| crystal | symmetry | system | functional | remark | result |
|---|---|---|---|---|---|
| Sn3Sb4 | R-3m | - | r2SCAN+rVV10 | - | ρ_calc 6.85 g/cm³; formation energy ΔEcp relative to the most competing phases 19 meV/atom; cohesive energy Ec 3.08 eV per atom; density of states at the Fermi energy 0.33 per eV per atom |
| ZrHg3Mg8S12 | P1 | (001) slab, alternate slab termination | r2SCAN | - | E_surf 0.4 J m-2 |
| Zn2PtMn | Fm-3m | (331) slab | r2SCAN | - | work function 4.3 eV |
| CaCsP | P4/nmm | - | r2SCAN | - | ρ_calc 3.24 g/cm³; formation energy ΔEcp relative to the most competing phases -105 meV/atom; cohesive energy Ec 3.05 eV per atom |
| delafossite CoCuO2 | - | - | r2SCAN | - | K0 206 GPa |
| Tc3NaP2 | C2/m | - | r2SCAN | - | net magnetic moment μ 0.0 μB per atom |
| HfZrN | Pmn21 | (012) surface | the study of adsorption in HSE06+D4 (starting from r2SCAN's structures) | - | H* adsorption energy ΔE_ads (hybrid DFT, HSE06+D4) -1.543 eV |
| PbTi2Sc | Cmcm | - | PBEsol | - | ρ_calc 7.07 g/cm³; formation energy ΔEcp relative to the most competing phases -21 meV/atom; density of states at the Fermi energy 0.67 per eV per atom |
| MgSc2O | R-3m | (10-14) slab | r2SCAN+rVV10 | - | work function 3.4 eV |
| CsErMgTe3 | Cmcm | - | HSE06 | 4f levels left out | computed minimum vertical gap between the valence and conduction bands 2.55 eV; computed SOC-corrected band gap 2.19 eV |
| ZrYF7 | P2_1 | - | an optimally tuned hybrid (PBE-based) | - | tuned amount of Fock exchange in the short range 43.8 %; quadratic spread of the Wannier function used to tune the functional 0.58 Å² |
| 3C-Ag | - | (111) slab | r2SCAN | on (111) | energy barrier for dissociating gaseous H2 on the surface (r²SCAN) 1.145 eV; r2SCAN dissociative adsorption energy of H2 (adjacent fragments) 0.69 eV; transition-state energy ETS for dissociative adsorption of H2 (r²SCAN) 1.14 eV |